DFT results

| Formula | Space group | Case | Functional | Remark | CBM effective mass [mₑ] |
|---|---|---|---|---|---|
| YLuSi2O7 | C2, No. 5 | constrained to the YLuGe2O7 lattice | LMBJ | - | 2.51 |
| Cd2As3I | C2/c, No. 15 | +2% biaxial strain in (010), no Poisson relaxation | r2SCAN | - | 0.28 |
| KBe4As2P | C2/m, No. 12 | - | r2SCAN | doubtful | 0.35 |
| CdBi2S4 | R-3m | +0.75% uniaxial strain along [1-100] | rev-vdW-DF2 | - | 0.21 |
| C8O4Te2 | Pca21 | - | HSE06+D3(BJ) | - | 1.99 |
| HfZrTi2O8 | Cm | -1.6% biaxial strain in the (001) plane | r2SCAN | - | 0.93 |
| MoCl6 | P-31m, No. 162 | P = 2 GPa | TASK | - | 1.01 |
| BaHfSe3 | Amm2 | - | PBEsol | doubtful: the gap is so narrow that the bands may be inverted | 0.19 |
| HfZrO2Se2 | Pmm2 | - | rSCAN | - | 0.28 |
| Ba2VO3H | Immm | - | PBEsol | doubtful: it relaxed to a cell whose proportions differ from the given one's by over 8% | 2.17 |
| C2H4N2O2 | P2_1/c, No. 14 | P = 1.5 GPa | LAK | - | 1.13 |
| SnZrO3 | Amm2, No. 38 | - | PBEsol | - | 0.36 |
| LaBiSc2O6 | Pmn2_1, No. 31 | constrained to the LaBiIn2O6 lattice | PBEsol | doubtful | 1.11 |
| C8H18N2Te4 | C2/m | at 1 GPa | LDA | - | 1.43 |
| Al3B2As5 | Imm2, No. 44 | - | r2SCAN | - | 0.31 |
| C6HCl2N3O6 | C2, No. 5 | P = 1.5 GPa | LDA | doubtful | 5.07 |